At the HSE06 level, rhombohedral ordered Sn0.6Si0.3Ge0.1 [R3m] shows an energy relative to the composition-weighted average of Sn3Ge2 and Sn3Si2 in their R3m forms of 5.447 meV atom⁻¹. At the TPSS level, ZrZn2Ga [P4/mmm] (remark: doubtful: it includes the strain energy of another functional's geometry) shows an E_form of -0.46 eV/atom. At the PBEsol level, tetragonal Ta2RhCo [P4/mmm] shows a c33 of 400.1 GPa, a c44 of 111.6 GPa, an isotropically averaged Drude plasma energy of 6.144 eV, an ω_p (basal plane) of 6.467 eV, a Drude plasma frequency for light polarized along c of 5.441 eV and a (ρλ)_avg over directions of 6.954 10⁻¹⁶ Ω m². According to PBEsol, tetragonal Ge5C [I-4m2] (remark: without LO-TO splitting) has a highest phonon wavenumber at q = 0 (without LO–TO splitting) of 509 cm⁻¹. At the PBEsol level, tetragonal ordered Pt2Ge0.5Si0.5 [P4mm] (remark: without LO-TO splitting) shows a highest phonon wavenumber at q = 0 (without LO–TO splitting) of 453 cm⁻¹. According to rVV10, MoCl6 [P-31m] (at 1 GPa) has a mean atomic volume of 23.4 Å3/atom. According to HISS+SOC, Rb2TlI3 [Immm] (+1.5% biaxial strain in the (001) plane, other dimensions held) has a computed band-gap energy of 3.80 eV. According to PBEsol, tetragonal NbNiGe [I4/mmm] (remark: without LO-TO splitting) has a highest phonon wavenumber at q = 0 (without LO–TO splitting) of 304 cm⁻¹.